Sc₄ZnC₂Bi (space group P6̄m2) was studied in r2SCAN+SOC, where its density of states within about 0.4 eV of the Fermi energy equals 0.527 states/eV per atom.

Within HISS, the neutral platinum self-interstitial (Ptᵢ) in intermetallic Ba₂Pt₃ (space group C2/c) (30 atoms per supercell) is found to have a density of states within about 0.4 eV of the Fermi energy of 0.227 states/eV per atom.

Neutral antisite carbon on the silicon sublattice (C(Si)) (site 2 of 2) in TiMoSi₂C₄ (space group P3m1) (32 atoms per supercell) was studied in r2SCAN, where its density of states within about 0.4 eV of the Fermi energy equals 0.337 states/eV per atom.

Within r2SCAN, copper replacing gold (Cu(Au)) (12-fold site) in intermetallic MgAu₅Al (space group P4/mmm) (1 in every 20 substituted) is found to have a density of states within about 0.4 eV of the Fermi energy of 0.279 states/eV per atom.

Within HISS, a neutral hydrogen interstitial (Hᵢ) in Ta₃Nb₅As₃P₅ (space group Cm) (32 atoms per supercell) is found to have a density of states within about 0.4 eV of the Fermi energy of 0.213 states/eV per atom.

Ag₂SbTe₂Se (space group Cmc2₁) was studied in r2SCAN, where its density of states within about 0.4 eV of the Fermi energy equals 0.642 states/eV per atom, its G_Hill equals 3.69 GPa, its E_Hill equals 10.51 GPa, its νH equals 0.423, its longitudinal wave velocity of the polycrystalline aggregate equals 2.145 km/s and its speed of sound (shear waves, polycrystal) equals 0.782 km/s.

Within HSE12, TaMo3S6Se2 (space group P-6m2) is found to have a density of states within about 0.4 eV of the Fermi energy of 0.135 states/eV per atom.

Zn substituting for Ni (site 3 of 5) in Ni12Sn3Bi (space group P4/mmm) (4.17% Zn) was studied in r2SCAN, where its density of states within about 0.4 eV of the Fermi energy equals 0.627 states/eV per atom.